Computed values

1. Zn4MgTe4Se [I-4]: r2SCAN conduction-band effective mass 0.13 m_0
2. wurtz-stannite ZnAg2SiS4, (001)-plane biaxial strain: +2%, cell clamped out of plane: r2SCAN (remark: without LO-TO splitting) top zone-centre optical mode 510 cm^-1
3. FeV2 [P-3m1]: r2SCAN mean atomic volume 12 Å^3/atom
4. HfCaSb2 [Cm]: LDA calculated VBM–CBM gap 0.0 eV
5. V2Nb3CN4 [P3m1]: PET-OMat-S (machine-learned potential) incompressibility 315 GPa
6. SrCaPb2O6 [Pmc21], on the lattice of SrCaTi2O6: HSE06 calculated VBM–CBM gap 2.8 eV
7. RuNaF6 [R-3]: HISS (remark: doubtful: it relaxed to a cell whose proportions differ from the given one's by over 8%) lowest optical-branch frequency at the BZ center (negative for an imaginary mode) 22.72 cm^-1
8. Ta2NbV3AsP5 [Cm]: r2SCAN crystal density 7.817 g cm⁻³, mean nearest-neighbour (NN) spacing 2.441 Å, lattice parameter along the a axis 11.59 Å, b-axis length 3.256 Å, lattice parameter c 9.829 Å, β (conventional cell) 106.4 deg
9. TcKRb2O4 [I-4], P = 5 GPa: r2SCAN mean atomic volume 18 Å^3/atom
10. w-boron nitride, ε_[11-20] = -2.4%, uniaxial: DD-r²SCANH calculated VBM–CBM gap 7.2 eV; vs experiment: unstrained BN (hexagonal, P63/mmc): band gap 6.4 eV (approximate)
11. AlGa2In2N5 [R3m]: GFN1-xTB (tight binding) lowest optical-branch frequency at the BZ center (negative for an imaginary mode) 47.19 cm^-1
12. AuRb2Cs2I3 [Cmmm]: PBE0 calculated VBM–CBM gap 4.6 eV